r2SCAN run on BaFe2Si2 (I4/mmm), (101) surface, 11.4 Å film finished: mean nearest-neighbour distance = 2.449 Å, height difference between the highest and lowest nuclei in the film = 10.11 Å, shortest interatomic distance = 2.216 Å
optB86b-vdW run on Mg-Rh-Ag compound Mg4Rh2Ag3 (P-3m1, no. 164), (10-10)-oriented surface, 7.7 Å film (remark: doubtful: it includes the strain energy of another functional's geometry) finished: surface energy per unit area = 1.57 J/m^2
r2SCAN+SOC run on MgPd4Zn3 (P4/mmm), Pb substituting for Mg, 25% Pb finished: N(E) within ~0.4 eV of E_F = 0.250 states/eV per atom
PBEsol run on Li-Zr-Rh-Pb compound LiZrRhPb (F-43m, no. 216) finished: E_f = -0.56 eV atom⁻¹
PET-MAD-S 1.6 (machine-learned potential) run on cubic scandium nitride, V_Sc⁰, 32-atom cell, N-rich finished: formation enthalpy = 4.32 eV
r2SCAN run on TiMoSiC3 (P3m1, no. 156), V_Mo⁰ (site 2 of 2), 48-atom cell, from the pure elements finished: formation enthalpy = 2.79 eV
LDA run on cesium lithium bismuth chloride Cs2LiBiCl6 (Fm-3m, no. 225), Zr_Bi, 1 in 4 finished: net magnetic moment of the simulation cell (spin only) = 0.913 Bohr magnetons, maximum atom-resolved spin moment = 0.697 Bohr magnetons
PBEsol run on TlSe-type InGaTe2 (I4/mcm, no. 140), Ge_Te, 1 in 16 finished: ΔE_sub = 1.39 eV
PBEsol run on gallium monoxide (GaO) (Immm, no. 71), (010)-oriented surface, 6.0 Å film finished: IP = 5.41 eV
PBEsol+D3 run on HgZnS2, (100) film, about 10 Å thick (on the ordered crystal's own axes), with Se for the outermost S finished: computed E_g = 1.51 eV
LDA run on In3Ga3S2Te4 (Cm, no. 8) finished: hole effective mass m_h* harmonically averaged over directions = 0.692 m_0
LDA run on Sr-Y-Pb compound SrYPb6 (Fm-3m, no. 225) finished: volume = 27.7 A^3/atom